W$_{2}$MoGeSi$_{5}$ (Fmm2), +2.4% biaxial strain in the (001) plane by LDA => lattice constant a 4.633 Å, lattice constant b 13.92 Å, lattice constant c 7.768 Å, density 8.975 g/cm³, mean distance to the nearest neighbour 2.570 Å, shortest distance from Ge to its first shell of neighbours 2.571 Å
Hg$_{5}$Sn (R32) by PBE => lattice constant a 5.914 Å, lattice constant c 15.91 Å, density 11.59 g/cm³, mean distance to the nearest neighbour 3.260 Å, shortest distance from Hg to its first shell of neighbours 3.255 Å, longest distance from Hg to its first shell of neighbours 3.532 Å
SmNiP (P6$_{3}$/mmc) by PBE => lattice constant a 3.938 Å, lattice constant c 15.90 Å
Hf$_{3}$Ta$_{3}$BC$_{5}$ (Cm), -0.8% biaxial strain in the (001) plane by PBEsol => lattice constant a 13.87 Å, lattice constant b 3.179 Å, lattice constant c 6.458 Å, density 13.76 g/cm³, mean distance to the nearest neighbour 2.231 Å, shortest distance from C to its first shell of neighbours 2.215 Å
Co2HoSb2 (I4/mmm) by PBE => lattice constant a 4.248 Å, lattice constant c 10.76 Å
PbBr2 (Cmce) by rev-vdW-DF2 => lattice constant a 4.448 Å, lattice constant b 7.521 Å, lattice constant c 12.99 Å, density 5.609 g/cm³, mean distance to the nearest neighbour 3.046 Å [experiment: PbBr2 (Pnma): density 6.66 g/cm³ (given as specific gravity)]
Pb$_{2}$SSe (R$\bar{3}$m) by PBE => lattice constant a 4.322 Å, lattice constant c 21.18 Å, density 7.639 g/cm³, mean distance to the nearest neighbour 3.038 Å
SnGe (R$\bar{3}$m), +3% biaxial strain in the (0001) plane by r2SCAN => lattice constant a 4.463 Å, lattice constant c 21.18 Å, density 5.218 g/cm³, mean distance to the nearest neighbour 2.657 Å, shortest distance from Sn to its first shell of neighbours 2.657 Å, longest distance from Sn to its first shell of neighbours 2.787 Å
AuO$_{2}$ (Fmmm) by r2SCAN+rVV10 => lattice constant a 3.030 Å, lattice constant b 6.518 Å, lattice constant c 9.495 Å, density 8.110 g/cm³, mean distance to the nearest neighbour 1.958 Å, shortest distance from O to its first shell of neighbours 1.958 Å
Li$_{3}$Ag$_{3}$Sn$_{2}$ (Pmm2) by PBE => lattice constant a 4.777 Å, lattice constant b 6.137 Å, lattice constant c 5.023 Å, density 6.562 g/cm³, mean distance to the nearest neighbour 2.884 Å, shortest distance from Li to its first shell of neighbours 2.853 Å
WTaSe$_{3}$Te (P3m1), -2.4% biaxial strain in the (0001) plane by rev-vdW-DF2 => lattice constant a 3.351 Å, lattice constant c 13.33 Å, density 9.342 g/cm³, mean distance to the nearest neighbour 2.595 Å, shortest distance from Se to its first shell of neighbours 2.546 Å, longest distance from Se to its first shell of neighbours 2.589 Å
Ga2TeS (R-3m), -0.5% biaxial strain in the (10-10) plane by r2SCAN => lattice constant a 3.950 Å, lattice constant c 19.04 Å, density 5.822 g/cm³, mean distance to the nearest neighbour 2.723 Å, shortest distance from S to its first shell of neighbours 2.676 Å, longest distance from S to its first shell of neighbours 2.704 Å